Computed values

PBEsol on HSE06 geometries gives Cu incorporated on the Si sublattice in quartz (SiO2) [P3221] (0 charge state, S = 3/2, symmetry close to C2) a net unpaired spin on all copper atoms combined of 1.08 electrons, a net unpaired spin on all oxygen atoms combined of 1.88 electrons and a net unpaired spin on all silicon atoms combined of 0.04 electrons.